Simulation summary

PdNiGa (space group P4/nmm), silver dopant on a palladium site, on 1 of 8 sublattice sites by PBEsol → substitutional energy 0.76 eV
ordered ScSe0.5S0.5 (space group P63/mmc) by PBEsol → density of states within about 0.4 eV of the Fermi energy 0.384 states/eV per atom, G_VRH 60.33 GPa, isotropic Young's modulus in the Voigt–Reuss–Hill (VRH) scheme 151.2 GPa, elastic tensor component C11 157.5 GPa, elastic tensor component C12 66.99 GPa, elastic tensor component C13 73.00 GPa
ZrNiCuAl (space group P-3m1), neutral Ni vacancy, 32-atom cell by PBEsol → density of states within about 0.4 eV of the Fermi energy 0.577 states/eV per atom
Al5Si (space group P31m) by r2SCAN+SOC → density of states within about 0.4 eV of the Fermi energy 0.400 states/eV per atom
ZnAl5 (space group P2/m) by r2SCAN → mean atomic volume 15.7 Å³/atom
Ir3Si2 (space group P-3m1) by HSE12 → calculated energy gap 0.00 eV
Ba6Bi3O2 (space group I4/mmm), neutral vacant oxygen site, 33-atom cell, μi = μi(pure element) by r2SCAN → defect formation enthalpy ΔHf 3.90 eV
Hf2ZrS4Se2 (space group Cm), 2D sheet, 1L nanosheet by rVV10 → E_vac − E_VBM 6.07 eV
ZrNbCGe (11-20) surface (space group P-3m1), 8.1 Å thick by HSE06 (remark: doubtful: it includes the strain energy of another functional's geometry) → surface energy σ 2.30 J/m^2
lanthanum iron oxide (space group Imma) by PBEsol+DMFT → largest persistent d-electron local moment in the paramagnet 4.639 Bohr magnetons, max. d-shell μ_inst 4.671 Bohr magnetons
KYRuH6 (space group F-43m), barium dopant on a potassium site, on 1 of 8 sublattice sites by PBEsol → substitutional energy -0.31 eV
Sn4TeS7 (space group P3m1), sheet, 1 layer by PET-OMat-S+D3(BJ) (machine-learned potential) → cleaving energy 0.31 J/m^2
Ca5Mg4Y (space group P4/mmm) by PBEsol → ΔHf -0.03 eV atom⁻¹
Zr2InN (space group R-3m), (11-20) surface, 6.5 Å film by PET-MAD-S 1.6 (machine-learned potential) → surface energy σ 1.85 J/m^2
Ti3Fe3As2P (space group P-6) by r2SCAN → mean atomic volume 12.9 Å³/atom
LaRhCoAs2 (space group P4/nmm), gallium dopant on an arsenic site (5-fold site), 12.5% Ga doping by PBEsol → density of states within about 0.4 eV of the Fermi energy 0.547 states/eV per atom